TASK run on orthorhombic MnAl6 finished: density of states within about 0.4 eV of the Fermi energy = 0.267 states/eV per atom
r2SCAN meta-GGA run on orthorhombic Sc4Sb3S [Cmmm, no. 65] finished: a = 8.128 Å, length of lattice vector b = 11.45 Å, lattice constant c = 4.042 Å, ρ = 5.094 g/cm³, mean NN distance = 2.819 Å, average distance from Sb to its 6 nearest neighbors = 2.894 Å
r2SCAN+rVV10 run on keatite (SiO2) [P4_32_12, no. 96] finished: E_form = -3.0 eV/atom; vs observed: SiO2 (cristobalite): formation enthalpy = -909.5 kJ/mol (298 K, marked uncertain)
DFT (PBEsol) run on orthorhombic NiPS [Pca2_1, no. 29], (110) face, 7.7 Å film finished: density of states within about 0.2 eV of the Fermi energy = 0.439 states/eV per atom
HSE06 hybrid DFT run on rhombohedral Hf2AlN [R-3m, no. 166], Al(i)^× center, 28-atom cell, from the pure elements (remark: doubtful: it includes the strain energy of another functional's geometry) finished: energy of formation = 2.6 eV
r2SCAN meta-GGA run on In4PAs3 [Pmn21], (100) surface, 6.4 Å film finished: calculated VBM–CBM gap = 0.8 eV
MACE-MPA-0 (machine-learned potential) run on rhombohedral Ba2Pt6SiAs [R-3m, no. 166] finished: mean atomic volume = 22 Å^3/atom
DFT (PBEsol) run on tetragonal BaCu2O2 [I4_1/amd, no. 141], Br(O) center, 1 in 12 finished: substitution energy = 2.9 eV
EAM (force field) run on rhombohedral W7Co6 [R-3m, no. 166] finished: mean atomic volume = 14 Å^3/atom
DFT (PBEsol) run on Ti4InGeC2 [P-6m2], neutral Ti vacancy (site 1 of 2), 32-atom cell, from the pure elements finished: energy of formation = 5.0 eV
MACE-MPA-0 (machine-learned potential) run on tetragonal Sc2RuBi [P4/mmm, no. 123] finished: lowest zone-center optical phonon frequency (negative if imaginary) = 42.09 cm^-1
HISS run on tetragonal ordered Ba0.5Sr1.5Zn [P4mm, no. 99], (110) face, 5.5 Å film (remark: doubtful) finished: density of states within about 0.2 eV of the Fermi energy = 0.823 states/eV per atom
r2SCAN meta-GGA run on monoclinic ScFe6Ga6 [C2/m, no. 12], Al(Ga) center (site 2 of 3), 1 in 12 finished: a = 9.802 Å, length of lattice vector b = 8.569 Å, lattice constant c = 4.958 Å, mean distance between the dopant and its 14 nearest neighbours = 2.812 Å, ΔV_atom/V_atom = -0.116 %
N12 run on tetragonal Sc4RuCo [I422, no. 97] finished: density of states within about 0.2 eV of the Fermi energy = 1.111 states/eV per atom
N12 run on hexagonal Y5Ge3 [P6_3/mcm, no. 193], Sc(Y) center (8-fold site), 1 in 20 finished: density of states within about 0.4 eV of the Fermi energy = 0.680 states/eV per atom
SG4 run on hexagonal Ag3InGa3 [P6_3/mmc, no. 194], (0001) face, 7.1 Å film finished: work function Φ = 4.2 eV